Simulation summary

With r²SCAN, we obtain for PbInO2 (space group R-3m) a ΔHf of -1.39 eV/atom.
With r²SCAN with independent particles and HSE06's gap, we obtain for orthorhombic SrZrO3 (space group Pnma) an Abbe value of 38.6, a difference in optical absorption threshold between polarizations of 0.03 eV, an ion-clamped dielectric constant within the independent-particle approximation (IPA) of 3.93, a theoretical maximum solar cell efficiency for a film 500 nm thick of 0.0 % and an absorption coefficient at 589 nm of 0.00 per μm.
With r²SCAN+rVV10, we obtain for BaCaPb (space group Pnma) a cell volume per atom of 38.2 A^3/atom.
Calculations on AlSe (space group P63/mmc) (temperature: 600, carriers: electrons, doping: 19) with r²SCAN's bands with HSE06+D3's correction to the gap (with spin-orbit coupling) yield a calculated Eg^SOC of 1.61 eV.
With r²SCAN, we obtain for MgZr2Ga2 (space group P4/mbm) a shear modulus of elasticity of 69 GPa and an E-modulus of 171 GPa.
With r²SCAN+rVV10, we obtain for Zr5Ga4 (space group P63/mcm) a density of 7.04 g/cm^3, an energy relative to competing phases of 50 meV/atom, an E_coh of 5.28 eV/atom and a DOS at the Fermi level of 0.93 per eV per atom.
With optB86b-vdW, we obtain for BaNiS2 (space group P4/nmm) a total magnetic moment per atom of 0.00 μB per atom.
Calculations on BeZnSi2P4 (space group I-4) with evGW0 yield a calculated E_gap of 2.24 eV.